DFT results

DFT (r2SCAN) gives Hf3As2 (Pnma) a spectral bandwidth of optical hyperbolicity of 0.00 eV, a chroma C* of 6, a CIELAB L* of 74.6, an a* value of 0.00, a colour coordinate b* of 6 and a lowest principal plasma energy of 2.06 eV.

r2SCAN+rVV10 predicts that MnFeGa2 (I4/mmm) has a spectral bandwidth of optical hyperbolicity of 0.00 eV, a chroma C* of 1, a CIELAB L* of 75, an a* value of -1, a colour coordinate b* of 0.0 and a lowest principal plasma energy of 3.27 eV.

r2SCAN+rVV10 predicts that Ca3Mg2Ni13 (R-3m) has a spectral bandwidth of optical hyperbolicity of 0.00 eV, a chroma C* of 4, a CIELAB L* of 82, an a* value of 0.00, a colour coordinate b* of 4 and a lowest principal plasma energy of 2.72 eV.

r2SCAN+rVV10 predicts that BiSc2As (P6_3/mmc) has a spectral bandwidth of optical hyperbolicity of 0.00 eV, a chroma C* of 7, a CIELAB L* of 73, an a* value of -1, a colour coordinate b* of -7 and a lowest principal plasma energy of 2.17 eV.

DFT (r2SCAN) gives TaTmGe (P4/nmm) a spectral bandwidth of optical hyperbolicity of 0.00 eV, a chroma C* of 3, a CIELAB L* of 74.4, an a* value of 3, a colour coordinate b* of 0.0 and a lowest principal plasma energy of 2.29 eV.

DFT (r2SCAN) gives Ir2Nb (I4_1/amd) a spectral bandwidth of optical hyperbolicity of 0.00 eV, a chroma C* of 1, a CIELAB L* of 82, an a* value of 1, a colour coordinate b* of 0.0 and a lowest principal plasma energy of 2.70 eV.

DFT (r2SCAN) predicts that Rh3Bi2S2 (I213) has a spectral bandwidth of optical hyperbolicity of 0.00 eV, a chroma C* of 1, a CIELAB L* of 76.4, an a* value of 1, a colour coordinate b* of 1 and a lowest principal plasma energy of 2.47 eV.

DFT (r2SCAN) gives TmCoSi2 (Cmcm) a spectral bandwidth of optical hyperbolicity of 0.00 eV, a chroma C* of 3, a CIELAB L* of 69, an a* value of 3, a colour coordinate b* of 0.0 and a lowest principal plasma energy of 2.84 eV.

DFT (r2SCAN) predicts that Cu4Lu3Si4 (Immm) has a spectral bandwidth of optical hyperbolicity of 0.00 eV, a chroma C* of 3, a CIELAB L* of 75, an a* value of 3, a colour coordinate b* of 1 and a lowest principal plasma energy of 2.55 eV.

r2SCAN+rVV10 gives Ti4CO5 (C2/m) a spectral bandwidth of optical hyperbolicity of 0.17 eV, a chroma C* of 7, a CIELAB L* of 49, an a* value of 6, a colour coordinate b* of -3 and a lowest principal plasma energy of 1.47 eV.

DFT (r2SCAN) gives Zr2Se (Pnnm) a spectral bandwidth of optical hyperbolicity of 0.00 eV, a chroma C* of 3, a CIELAB L* of 77, an a* value of 0.00, a colour coordinate b* of 3 and a lowest principal plasma energy of 1.59 eV.

DFT (r2SCAN) predicts that Pd3Zn (P4/mmm) has a spectral bandwidth of optical hyperbolicity of 0.00 eV, a chroma C* of 5, a CIELAB L* of 82, an a* value of 1, a colour coordinate b* of 5 and a lowest principal plasma energy of 5.40 eV.

DFT (r2SCAN) predicts that Al11Mn4 (P-1) has a spectral bandwidth of optical hyperbolicity of 0.00 eV, a chroma C* of 1, a CIELAB L* of 77, an a* value of 1, a colour coordinate b* of 0.0 and a lowest principal plasma energy of 1.90 eV.

r2SCAN+rVV10 gives InRhSc2 (P4/mmm) a spectral bandwidth of optical hyperbolicity of 0.00 eV, a chroma C* of 4, a CIELAB L* of 74, an a* value of -1, a colour coordinate b* of 4 and a lowest principal plasma energy of 4.04 eV.

DFT (r2SCAN) predicts that CrB-type GaLa has a spectral bandwidth of optical hyperbolicity of 0.00 eV, a chroma C* of 3, a CIELAB L* of 80, an a* value of -3, a colour coordinate b* of -1 and a lowest principal plasma energy of 2.20 eV.

DFT (r2SCAN) predicts that CuPd6Te (C2/m) has a spectral bandwidth of optical hyperbolicity of 0.00 eV, a chroma C* of 6, a CIELAB L* of 83, an a* value of 0.00, a colour coordinate b* of 6 and a lowest principal plasma energy of 3.14 eV.

DFT (r2SCAN) predicts that Hg8In (I4/mmm) has a spectral bandwidth of optical hyperbolicity of 0.00 eV, a chroma C* of 5, a CIELAB L* of 86, an a* value of -2, a colour coordinate b* of -5 and a lowest principal plasma energy of 6.80 eV.

DFT (r2SCAN) gives Nb2HfC (Cmmm) a spectral bandwidth of optical hyperbolicity of 0.00 eV, a chroma C* of 2, a CIELAB L* of 77.5, an a* value of 2, a colour coordinate b* of 1 and a lowest principal plasma energy of 3.05 eV.

DFT (r2SCAN) gives MoRh2O6 (P4_2/mnm) a spectral bandwidth of optical hyperbolicity of 0.00 eV, a chroma C* of 14, a CIELAB L* of 70, an a* value of 5, a colour coordinate b* of 13 and a solar absorptance α_s (flat surface) of 60 %.

DFT (r2SCAN) predicts that dicobalt germanide (Co2Ge) (Pnma) has a spectral bandwidth of optical hyperbolicity of 0.00 eV, a chroma C* of 5, a CIELAB L* of 79, an a* value of 1, a colour coordinate b* of 5 and a lowest principal plasma energy of 2.92 eV.

DFT (r2SCAN) gives W2N (P63/mmc) a spectral bandwidth of optical hyperbolicity of 0.00 eV, a chroma C* of 5, a CIELAB L* of 74, an a* value of 1, a colour coordinate b* of 5 and a lowest principal plasma energy of 5.48 eV.

DFT (r2SCAN) gives Al5Cu2Ac (Immm) a spectral bandwidth of optical hyperbolicity of 0.00 eV, a chroma C* of 2, a CIELAB L* of 84, an a* value of -2, a colour coordinate b* of -2 and a lowest principal plasma energy of 3.93 eV.

DFT (r2SCAN) gives beryllium diboride (BeB2) (Cmcm) a spectral bandwidth of optical hyperbolicity of 0.47 eV, a chroma C* of 1, a CIELAB L* of 66, an a* value of 1, a colour coordinate b* of -0.4 and a lowest principal plasma energy of 2.96 eV.

DFT (r2SCAN) gives Hf3P (P4_2/n) a spectral bandwidth of optical hyperbolicity of 0.00 eV, a chroma C* of 4, a CIELAB L* of 78, an a* value of 0.00, a colour coordinate b* of 4.3 and a lowest principal plasma energy of 1.47 eV.

DFT (r2SCAN) gives niobium tin carbide MAX phase (P6_3/mmc) a spectral bandwidth of optical hyperbolicity of 0.00 eV, a chroma C* of 5, a CIELAB L* of 73.4, an a* value of 5, a colour coordinate b* of -1 and a lowest principal plasma energy of 4.24 eV.

DFT (r2SCAN) gives Bi5Se8 (F-43m) a spectral bandwidth of optical hyperbolicity of 0.00 eV, a chroma C* of 9, a CIELAB L* of 67, an a* value of 3, a colour coordinate b* of -8 and a lowest principal plasma energy of 0.71 eV.

r2SCAN+rVV10 gives Bi3AsTe2 (C2/c) a spectral bandwidth of optical hyperbolicity of 0.00 eV, a chroma C* of 1, a CIELAB L* of 93.1, an a* value of 0.00, a colour coordinate b* of 0.0 and a lowest principal plasma energy of 4.32 eV.

r2SCAN+rVV10 gives Au3Ca5 (I4/mcm) a spectral bandwidth of optical hyperbolicity of 0.00 eV, a chroma C* of 4, a CIELAB L* of 88, an a* value of -2, a colour coordinate b* of 3 and a lowest principal plasma energy of 2.91 eV.

DFT (r2SCAN) predicts that MgLa2N2 (I4/mmm) has a spectral bandwidth of optical hyperbolicity of 0.97 eV, a chroma C* of 15, a CIELAB L* of 70, an a* value of -3, a colour coordinate b* of 15 and a lowest principal plasma energy of 2.37 eV.

DFT (r2SCAN) predicts that Pd5Se4 (P2_1/c) has a spectral bandwidth of optical hyperbolicity of 0.00 eV, a chroma C* of 8, a CIELAB L* of 80, an a* value of 1, a colour coordinate b* of 8 and a lowest principal plasma energy of 2.53 eV.

DFT (r2SCAN) gives Ga12AuY4 (Im-3m) a spectral bandwidth of optical hyperbolicity of 0.00 eV, a chroma C* of 1, a CIELAB L* of 85.6, an a* value of -1, a colour coordinate b* of 0.0 and a lowest principal plasma energy of 4.08 eV.

DFT (r2SCAN) predicts that TaSiAs (P4/nmm) has a spectral bandwidth of optical hyperbolicity of 0.00 eV, a chroma C* of 4, a CIELAB L* of 74.6, an a* value of 2, a colour coordinate b* of -3 and a lowest principal plasma energy of 2.71 eV.